compound	space group	case	theory	remark	result
Bi₂InSbS₆	-	ultrathin sheet	PBE	-	directionally averaged hole effective mass (harmonic mean) 0.924 m_0
NaBeAs	F-43m	-	PBE	-	directionally averaged hole effective mass (harmonic mean) 0.213 m_0; arithmetic mean of the Voigt and Reuss shear moduli 23.45 GPa; E_VRH 61.81 GPa; ΔE (vs. P63/mmc phase) 308.0 meV atom⁻¹; Hill-averaged Poisson ratio 0.318
LiZnPO₄	I-4	+2% strain applied along the [001] axis	GLLB-SC	-	directionally averaged hole effective mass (harmonic mean) 2.469 m_0
ordered AlSe₀.₅S₀.₅	R3m	under an applied pressure of 4.5 GPa	r2SCAN+rVV10	-	directionally averaged hole effective mass (harmonic mean) 0.440 m_0
ordered Hf₀.₅Zr₀.₅Cl₄	P2	(001) biaxial strain, ε = +3%	rev-vdW-DF2	doubtful	directionally averaged hole effective mass (harmonic mean) 2.194 m_0
Bi5SbTe9	-	sheet, +1% biaxial strain in its plane	PBEsol	doubtful	directionally averaged hole effective mass (harmonic mean) 0.973 m_0
Al₃BN₄	P-43m	(001) biaxial strain, ε = +2.4%	r²SCAN	-	directionally averaged hole effective mass (harmonic mean) 0.775 m_0; ΔE vs. the undeformed cell 11.82 meV atom⁻¹; average of the two in-plane principal stresses (tension taken as positive) 8.350 GPa
BaO₂	Pnma	-	PBE	-	directionally averaged hole effective mass (harmonic mean) 4.135 m_0
ordered CdS₀.₅Se₀.₅	Cm	+1% biaxial strain in (100), no Poisson relaxation	PBE	-	directionally averaged hole effective mass (harmonic mean) 0.233 m_0; ΔE vs. the undeformed cell 1.552 meV atom⁻¹; average of the two in-plane principal stresses (tension taken as positive) 1.041 GPa
Si₈CGe₇	C2	+1.5% biaxial strain in (001), no Poisson relaxation	r²SCAN	-	directionally averaged hole effective mass (harmonic mean) 0.196 m_0
ordered ZnS₀.₅Se₀.₅	P-4m2	+1.5% biaxial strain in (001), no Poisson relaxation	PBEsol	-	directionally averaged hole effective mass (harmonic mean) 0.260 m_0
ordered ZnS₀.₂Se₀.₈	R3m	(0001) biaxial strain, ε = +0.5%	PBE+D3(BJ)	-	directionally averaged hole effective mass (harmonic mean) 0.268 m_0
ordered Ge₀.₅Si₀.₅O₂	P2₁/c	+0.75% strain applied along the [001] axis	r²SCAN	-	directionally averaged hole effective mass (harmonic mean) 1.292 m_0; ΔE vs. the undeformed cell 0.475 meV atom⁻¹; uniaxial stress σ (positive in tension) 2.664 GPa
SnSiO4	C2/m	-	PW91	doubtful	directionally averaged hole effective mass (harmonic mean) 3.403 m_0
ordered PbZr₀.₅Ti₀.₅O₃	P4/mmm	under an applied pressure of 4.5 GPa	WC	-	directionally averaged hole effective mass (harmonic mean) 0.417 m_0
ordered Mg₀.₅Zn₀.₅F₂	Cmmm	-	PBE	doubtful	directionally averaged hole effective mass (harmonic mean) 2.268 m_0